First-principles data

LaAl2Si2 [No. 123]
functional: AM05
formation enthalpy: -0.5 eV atom⁻¹

Li4CdAs2 [No. 166]
functional: r²SCAN
formation enthalpy: -0.7 eV atom⁻¹

Sn3InZn4La4 [No. 6]
functional: PBEsol
formation enthalpy: -0.6 eV atom⁻¹

C26H16Te2 [No. 14]
functional: vdW-DF2
remark: doubtful: it includes the strain energy of another functional's geometry
formation enthalpy: 0.0 eV atom⁻¹

carbon diselenide [No. 205]
functional: PET-OMat-S (machine-learned potential)
remark: doubtful: it includes the strain energy of another functional's geometry
formation enthalpy: 0.7 eV atom⁻¹

CaK2Se2 [P-3m1]
functional: PBEsol+D3(BJ)
remark: doubtful: it includes the strain energy of another functional's geometry
formation enthalpy: -1.5 eV atom⁻¹

AlGa3AsSb3 [No. 160]
functional: OFR2
remark: doubtful: it includes the strain energy of another functional's geometry
formation enthalpy: -0.2 eV atom⁻¹

LiKSeO4 [No. 44], Imm2 ordered phase
functional: PBEsol
remark: doubtful: a missing or small moment may come from starting with too little spin, or none
formation enthalpy: -1.2 eV atom⁻¹

Ti4Se6TeS [No. 1]
functional: HSE06+D3(BJ)
formation enthalpy: -1.3 eV atom⁻¹

MoZnN2 [No. 186]
functional: LDA
formation enthalpy: -0.7 eV atom⁻¹

VHgC4N4S4 [No. 82]
functional: MACE-MPA-0 (machine-learned potential)
remark: doubtful: it relaxed to a cell whose proportions differ from the given one's by over 8%
formation enthalpy: 0.0 eV atom⁻¹

Ga2AuBa [No. 63]
functional: r2SCAN+SOC
formation enthalpy: -0.6 eV atom⁻¹

Sc3GaN4 [No. 44]
functional: revTPSS
formation enthalpy: -1.4 eV atom⁻¹

GaTi8C4 [No. 87]
functional: LDA
remark: doubtful: it includes the strain energy of another functional's geometry
formation enthalpy: -0.8 eV atom⁻¹

TiPtTe4 [P2/m]
functional: r2SCAN+D3(BJ)
formation enthalpy: -0.5 eV atom⁻¹

Mn2Pd5Sb [No. 139]
functional: PBEsol
remark: not the ground state
formation enthalpy: -0.3 eV atom⁻¹

CoZr4 [No. 72]
functional: MACE-MPA-0 (machine-learned potential)
formation enthalpy: -0.1 eV atom⁻¹

Ni2YGe2 [No. 129]
functional: HSE06
formation enthalpy: -0.8 eV atom⁻¹

K6OSe2 [P-3m1]
functional: LAK
formation enthalpy: -1.2 eV atom⁻¹

CaIrO3-type aluminium oxide
functional: PBEsol
formation enthalpy: -2.9 eV atom⁻¹
experimental value: Al2O3 (rhombohedral, R-3c): formation enthalpy -1675.7 kJ/mol (298 K)

Fe7ScZr [No. 8]
functional: SevenNet-l3i5 (machine-learned potential)
formation enthalpy: -0.2 eV atom⁻¹

Bi4InSe7 [No. 164]
functional: rVV10
formation enthalpy: -0.4 eV atom⁻¹

Sr2Pd2Ag [C2/c]
functional: r²SCAN
formation enthalpy: -0.5 eV atom⁻¹

AgLiKF6 [No. 163]
functional: WC
remark: doubtful: it includes the strain energy of another functional's geometry
formation enthalpy: -1.8 eV atom⁻¹

Ag3W5 [No. 35]
functional: PBEsol
formation enthalpy: 0.3 eV atom⁻¹

In16MgCa3 [No. 6]
functional: rMS-RPBEl
remark: doubtful: it includes the strain energy of another functional's geometry
formation enthalpy: -0.2 eV atom⁻¹

tetragonal scheelite BiVO4 [I41/a]
functional: SCAN
formation enthalpy: -2.1 eV atom⁻¹

Pb2CSn [Ama2]
functional: r²SCAN
formation enthalpy: 0.7 eV atom⁻¹

TaHf4S9Te [No. 156]
functional: HSE06+D3(BJ)
remark: doubtful: it includes the strain energy of another functional's geometry
formation enthalpy: -1.6 eV atom⁻¹

Sn2C5Si [No. 25]
functional: PET-OMat-S (machine-learned potential)
formation enthalpy: 1.0 eV atom⁻¹

RhLiS2 [No. 166]
functional: LDA
formation enthalpy: -1.1 eV atom⁻¹

Al3Nb2 [No. 63]
functional: PET-MAD-S 1.6 (machine-learned potential)
formation enthalpy: -0.3 eV atom⁻¹